Simulation summary

rhombohedral In$_2$Pd$_3$S$_2$ (R-3m), selenium substituting for sulfur, 1 in 8 / SevenNet-l3i5 (machine-learned potential) / energy of substitution: 0.1 eV